Computed values

[DFT (r2SCAN)] Ag₃V(SO₄)₃ (P1̄): calculated least direct gap = 0.88 eV
[hybrid DFT (HSE06)] BaPbS2 (I41/amd): calculated least direct gap = 2.43 eV
[hybrid DFT (HSE06)] chalcopyrite LiInTe₂: calculated least direct gap = 2.32 eV [experiment: band gap = 1.46 eV (chalcopyrite)]
[hybrid DFT (HSE06)] KCaSb (P4/nmm): calculated least direct gap = 2.43 eV
[hybrid DFT (HSE06)] CuV₂O₅ (Pnma): calculated least direct gap = 1.60 eV
[hybrid DFT (HSE06)] LiGaSiO₄ (Imma): calculated least direct gap = 6.35 eV
[hybrid DFT (HSE06)] BaGaThN₃ (C2/c): calculated least direct gap = 3.18 eV, calculated band gap with spin-orbit coupling = 3.12 eV
[DFT (PBEsol)] emplectite BiCuS₂: calculated least direct gap = 0.64 eV [experiment: band gap = 1.65 eV]
[hybrid DFT (HSE06)] rhombohedral Ca₃SiO₅ (R3m): calculated least direct gap = 4.82 eV
[DFT (r2SCAN)] CaLaN₃ (I4₁md): calculated least direct gap = 0.36 eV
[hybrid DFT (HSE06)] CuGaTe₂ (Pna2₁): calculated least direct gap = 1.46 eV, calculated band gap with spin-orbit coupling = 1.18 eV [experiment: CuGaTe2 (chalcopyrite, I-42d): band gap = 1.2 eV (300 K); CuGaTe2 (phase not stated): band gap = 1.23 eV (298 K, direct)]
[hybrid DFT (HSE06)] BeHfO3 (Pnma): calculated least direct gap = 6.57 eV